NbMoAg2Al4 (space group P-4m2) / LDA / calculated electronic band gap 0.00 eV
HfTa3Rh4 (space group Cm, monoclinic) / GGA-PBEsol / calculated electronic band gap 0.00 eV
NiAs-type TiAs (space group P63/mmc, hexagonal), at 4 GPa / HSE / calculated electronic band gap 0.00 eV
Zn3SSeTe (space group Imm2, orthorhombic) / PBEsol+U / calculated electronic band gap 1.10 eV
Ga2AlPAs2 (space group Cm, monoclinic) / BLYP / calculated electronic band gap 0.63 eV
CaGeTe2 (space group R-3m, rhombohedral), at 1 GPa / r²SCAN0 / calculated electronic band gap 2.80 eV
SrLa2O4 (space group Cmcm, orthorhombic) / HSE / calculated electronic band gap 4.05 eV
Ti2MoRuN2 (space group Imm2, orthorhombic) / LDA / calculated electronic band gap 0.00 eV
Hf2Si (space group I4/mcm, tetragonal), +1% uniaxial strain along [110] / TM / calculated electronic band gap 0.00 eV
SrGeAs2O8 (space group C2/m, monoclinic) / DSH / calculated electronic band gap 7.09 eV
brookite TiO2, -0.8% uniaxial strain along [001] / LDA / calculated electronic band gap 2.21 eV; vs experimental value: unstrained TiO2 (brookite, Pbca): band gap 3.3 eV (approximate value)
YTaAs (space group I4/mmm, tetragonal), +1.5% biaxial strain in the (001) plane / HSEsol / calculated electronic band gap 0.00 eV
Cd2HgZn3Se6 (space group P3m1), on the lattice of Cd2HgZn3S6 / r²SCAN / calculated electronic band gap 1.08 eV
Au2WS4 (space group I-42m, tetragonal) / r²SCAN+rVV10 / calculated electronic band gap 0.83 eV
ordered Mg0.5Cd0.25Hg0.25Te (space group P3m1, trigonal), +1% biaxial strain in the (0001) plane / r²SCAN / calculated electronic band gap 0.91 eV
CoPS (space group Pmn21, orthorhombic) / B1WC / calculated electronic band gap 1.17 eV; vs experimental value: CoPS (pyrite-type derivative, tetragonal): band gap 0.4 eV (298 K)